First-principles data

At the PBE+D3(BJ) level, NiPS3 (C2/m) (+2% biaxial strain in the (001) plane) shows a distance from phosphorus to the furthest atom in its first coordination sphere of 2.170 Å and an ε⊥ (normal to the (001) plane) of -0.835 %.
At the GGA-PBE level, Ga6Al2NP7 (Pm) (under biaxial strain of -0.8% in the (100) plane) shows a distance from phosphorus to the furthest atom in its first coordination sphere of 2.418 Å and an ε⊥ (normal to the (100) plane) of 0.481 %.
At the GGA-PBEsol level, Ga4P2SbAs (Cm) (under biaxial strain of -1.2% in the (001) plane) shows a distance from phosphorus to the furthest atom in its first coordination sphere of 2.414 Å and an ε⊥ (normal to the (001) plane) of 0.871 %.
According to GGA-PBEsol, InGaPSb (Pmm2) (under biaxial strain of +2% in the (001) plane) has a distance from phosphorus to the furthest atom in its first coordination sphere of 2.587 Å and an ε⊥ (normal to the (001) plane) of -2.009 %.
According to GGA-PBE, CsCrP2Se7 (C2) (uniaxially strained by +0.5% along [100]) has a distance from phosphorus to the furthest atom in its first coordination sphere of 2.331 Å and a mean transverse normal strain of -0.152 %.
At the r²SCAN level, ordered In0.8Ga0.2P (Imm2) (uniaxially strained by -2.4% along [001]) shows a distance from phosphorus to the furthest atom in its first coordination sphere of 2.553 Å and a mean transverse normal strain of 0.849 %.
According to GGA-PBEsol, Cs4PF (Pmn21) (under biaxial strain of +4.5% in the (001) plane) has a distance from phosphorus to the furthest atom in its first coordination sphere of 3.766 Å and an ε⊥ (normal to the (001) plane) of -2.997 %.
At the GGA-PBE level, Ga4PAsSb2 (Pm) (uniaxially strained by -2.4% along [100]) shows a distance from phosphorus to the furthest atom in its first coordination sphere of 2.466 Å and a mean transverse normal strain of 0.767 %.
According to GGA-PBEsol, WMo4As4P (Cm) (under biaxial strain of +1.6% in the (001) plane) has a distance from phosphorus to the furthest atom in its first coordination sphere of 2.503 Å and an ε⊥ (normal to the (001) plane) of -1.167 %.
According to LDA, Ga3Al3N2P4 (Cm) (under biaxial strain of +1.6% in the (010) plane) has a distance from phosphorus to the furthest atom in its first coordination sphere of 2.465 Å and an ε⊥ (normal to the (010) plane) of -1.000 %.
At the GGA-PBEsol level, ordered GaAs0.5P0.5 (Cm) (uniaxially strained by +1% along [001]) shows a distance from phosphorus to the furthest atom in its first coordination sphere of 2.385 Å and a mean transverse normal strain of -0.161 %.
According to GGA-PBE, Al6AsP2Sb3 (Cm) (+0.8% uniaxial strain along [001]) has a distance from phosphorus to the furthest atom in its first coordination sphere of 2.482 Å and a mean transverse normal strain of -0.205 %.
At the GGA-PBE level, SbGa2P2As (Imm2) (under biaxial strain of -1% in the (100) plane) shows a distance from phosphorus to the furthest atom in its first coordination sphere of 2.379 Å and an ε⊥ (normal to the (100) plane) of 0.456 %.
According to GGA-PBEsol, Ga3Al2P4As (Cm) (uniaxially strained by +1% along [001]) has a distance from phosphorus to the furthest atom in its first coordination sphere of 2.385 Å and a mean transverse normal strain of -0.195 %.
At the GGA-PBE level, Ga3P2As (Imm2) (uniaxially strained by -1.2% along [001]) shows a distance from phosphorus to the furthest atom in its first coordination sphere of 2.394 Å and a mean transverse normal strain of 0.370 %.
At the GGA-PBE level, MnP-type FeP (Pnma) (-1% biaxial strain in the (001) plane) shows a distance from phosphorus to the furthest atom in its first coordination sphere of 2.582 Å and an ε⊥ (normal to the (001) plane) of 0.653 %.